Computed values

| compound | space group | system | theory | remark | result |
|---|---|---|---|---|---|
| AgTa2F12 | No. 2 | atomically thin sheet, 2-layer-thick film | r2SCAN+D3(BJ) | - | mean nearest-neighbor separation 1.919 Å; vertical height h between the lowest and highest atoms 16.37 Å; avg. interlayer spacing 8.602 Å |
| HfZr2Ga2 | P4/mbm | - | r2SCAN+SOC | - | D(E) averaged from about 0.4 eV below to about 0.4 eV above EF 0.968 states/eV per atom |
| Hf4MoPd | P4/mmm | (101) surface, 9.4 Å film | rev-vdW-DF2 | - | calculated bandgap 0.00 eV |
| NiCoRhIr(11-20) surface | No. 160 | 7.9 Å thick layer | DFT (LDA) | doubtful: it includes the strain energy of another functional's geometry | specific surface energy 3.29 J/m² |
| HfMgAs2 | No. 166 | - | DFT-PBEsol | - | lowest zone-center optical phonon frequency (negative if imaginary) 109.4 cm⁻¹ |
| MgCs2H4 | No. 139 | V_Cs[0], 63 atoms per supercell | DFT-r2SCAN | - | calculated max. energy gap near EF 3.581 eV; calculated energy gap between occupied and unoccupied states 0.000 eV |
| GaMnCuS3 | No. 1 | Cu_S[0] (next to 2 Cu, 1 Ga and 1 Mn), 36-atom simulation cell, with respect to the elemental phases | SOGGA | doubtful: it includes the strain energy of another functional's geometry | ΔEf 3.61 eV |
| Ra3BaTe4 | No. 221 | - | DFT-PBEsol | - | volume 44.7 Å^3/atom |
| BiSc4Se3 | No. 47 | Bi_Sc[0] (site 3 of 3), 32-atom simulation cell, with respect to the elemental phases | DFT-PBEsol | - | ΔEf 4.18 eV |
| Pb3GeSe4 | No. 12 | - | r2SCAN+rVV10 | - | volume 30.1 Å^3/atom |
| SnIn2Cu4Sb | No. 6 | - | vdW-DF-cx | - | D(E) averaged from about 0.4 eV below to about 0.4 eV above EF 0.335 states/eV per atom |
| ZrTaRu | - | (110) film, about 11 Å thick, with Fe for the outermost Ru | DFT-PBEsol | - | D(E) averaged from about 0.2 eV below to about 0.2 eV above EF 0.889 states/eV per atom |
| Ag2V3SbS6 | No. 157 | Cl_S (3-fold site), substitution level 1/18 | DFT-HSE06 | - | substitution energy -0.16 eV |
| Li2CsSb(100) surface | No. 59 | 14.3 Å thick layer | DFT-PBEsol | - | IP 3.48 eV |
| Ir4Sr2GeSb3 | No. 115 | - | DFT-HSE06 | doubtful: the average over energy may be far from the value at the Fermi level itself, and can even change the other way | D(E) averaged from about 0.4 eV below to about 0.4 eV above EF 0.383 states/eV per atom |
| AlIrLu(10-10) surface | No. 189 | 6.0 Å thick layer | DFT-HSE06 | doubtful | D(E) averaged from about 0.2 eV below to about 0.2 eV above EF 0.415 states/eV per atom |